palladium beryllium boride Pd2Be3B [R-3m, no. 166] / DFT (LDA) / crystal density: 7.56 g cm⁻³ / energy relative to competing phases: 182 meV atom⁻¹ / total density of states (TDOS) at E_F: 0.23 per eV per atom
ruthenium sulfide RuS [P63/mmc, no. 194] / DFT-r2SCAN / crystal density: 7.69 g cm⁻³ / energy relative to competing phases: 324 meV atom⁻¹ / energy of cohesion: 4.83 eV/atom / total density of states (TDOS) at E_F: 0.62 per eV per atom
Ba4SrFeRu2O12 [P4, no. 75] / r2SCAN+U / crystal density: 6.29 g cm⁻³ / energy relative to competing phases: 34 meV atom⁻¹
LaMo2Si2C [P4/mmm, no. 123] / DFT-r2SCAN / crystal density: 6.74 g cm⁻³ / energy relative to competing phases: -41 meV atom⁻¹ / energy of cohesion: 5.87 eV/atom / total density of states (TDOS) at E_F: 0.46 per eV per atom
CaYAl6 [P4/mmm] / DFT-r2SCAN / crystal density: 3.13 g cm⁻³ / energy relative to competing phases: 79 meV atom⁻¹ / energy of cohesion: 3.77 eV/atom / total density of states (TDOS) at E_F: 0.32 per eV per atom
SrCoN [Cmcm] / DFT-r2SCAN / crystal density: 4.75 g cm⁻³ / energy relative to competing phases: 34 meV atom⁻¹ / energy of cohesion: 4.33 eV/atom / total density of states (TDOS) at E_F: 0.23 per eV per atom
magnesium indium aluminum sulfide MgInAlS4 [P2/m, no. 10] / r2SCAN+rVV10 / crystal density: 3.16 g cm⁻³ / energy relative to competing phases: 42 meV atom⁻¹ / energy of cohesion: 4.12 eV/atom
lutetium hafnium nitride LuHfN2 [R-3m, no. 166] / DFT-r2SCAN / crystal density: 12.90 g cm⁻³ / energy relative to competing phases: -9 meV atom⁻¹ / energy of cohesion: 7.09 eV/atom / total density of states (TDOS) at E_F: 0.21 per eV per atom
Sb2S3 [R-3m, no. 166] / rev-vdW-DF2 / crystal density: 4.62 g cm⁻³ / energy relative to competing phases: 44 meV atom⁻¹; vs observed: Sb2S3 (stibnite, Pnma): density 4.5 g/cm³ (specific gravity)
MnGe(BO3)2 [P312, no. 149] / r2SCAN+U / crystal density: 4.37 g cm⁻³ / energy relative to competing phases: 103 meV atom⁻¹
ordered Ga2Te1.75Se1.25 [P1, no. 1] / r2SCAN+rVV10 / crystal density: 5.34 g cm⁻³ / energy of cohesion: 3.27 eV/atom
CuZnSe2 [R3m] / DFT-r2SCAN / crystal density: 5.57 g cm⁻³ / energy relative to competing phases: 32 meV atom⁻¹ / energy of cohesion: 3.10 eV/atom / total density of states (TDOS) at E_F: 0.48 per eV per atom